formula, symmetry, system, functional, remark, specific surface energy [J m-2], expt.
Hg2AsI (11-20) surface, #160, 6.7 Å slab, DFT (PBEsol), -, 0.1, -
ordered Hf0.75Ti0.25C (11-20) surface, #166, 4.8 Å slab, DFT (PBE), doubtful: it includes the strain energy of another functional's geometry, 3.7, -
Ni2InSb (100) surface, #31, 5.7 Å slab, AM05, doubtful: it includes the strain energy of another functional's geometry, 1.4, -
ordered Hf0.5Ti0.5C (110) surface, #123, 8.9 Å slab, DFT (PBE), doubtful: it includes the strain energy of another functional's geometry, 1.6, -
Heusler Ni2MnSn, Fm-3m, "(110) surface, 6.3 Å film", DFT (PBEsol), -, 1.5, -
Ti8CN3, Cmmm, "(100) surface, 3.5 Å film", PET-OMat-S (machine-learned potential), -, 2.3, -
B2 NiMn (110) surface, #221, 8.1 Å slab, MEAM (force field), -, 1.0, -
ordered Cd0.5Zn0.5S (11-20) surface, #156, 7.9 Å slab, DFT (PBEsol), -, 0.4, -
NiPt (11-20) surface, #166, 4.0 Å slab, revPBE, -, 2.2, -
La3ScGe3 (11-20) surface, #187, 4.7 Å slab, DFT (PBE), -, 0.9, -
Ga2Al2P3As, Cm, "(010) surface, 3.9 Å film", PET-OMat-S (machine-learned potential), -, 0.6, -
titanium(IV) oxide-B (100) surface, -, 17.6 Å slab, DFT (PBE), -, 0.7, "TiO2 (rutile, P42/mnm): mean surface energy 2.2 J/m² (anhydrous surface)"
HgP4, P21/c, "(010) surface, 13.0 Å film", DFT (PBEsol), -, 0.6, -
α-gallium mononitride (10-10) surface, -, 8.3 Å slab, SevenNet-l3i5 (machine-learned potential), -, 1.5, -
ordered Zr0.4Ti0.6N (001) surface, #12, 9.8 Å slab, PET-MAD-S 1.6 (machine-learned potential), -, 2.0, -
quartz-type germanium(IV) oxide (0001) surface, -, 5.8 Å slab, RPBE, -, 1.4, -
InAl2As3 (11-20) surface, #156, 4.1 Å slab, PET-OMAD-S (machine-learned potential), -, 0.6, -
L12 LuGa3 (111) surface, -, 7.2 Å slab, MACE-MPA-0 (machine-learned potential), -, 0.9, -
HfSiO4, Cmmm, "(010) surface, 13.0 Å film", DFT (PBEsol), -, 1.3, -
ScAuGe (10-10) surface, #186, 14.9 Å slab, MACE-MPA-0 (machine-learned potential), -, 1.3, -
Ni2AsBi (11-20) surface, #187, 7.6 Å slab, DFT (PBEsol), -, 0.9, -
Ca2Au2Pb, P4/mbm, "(100) surface, 11.7 Å film", DFT (PBE), -, 0.9, -
nickel monoaluminide (NiAl), #166, "(10-10) surface, 6.3 Å slab", DFT (PBE), -, 1.4, -
BeZnSnGeP4 (100) surface, #82, 10.8 Å slab, revPBE, doubtful: it includes the strain energy of another functional's geometry, 0.9, -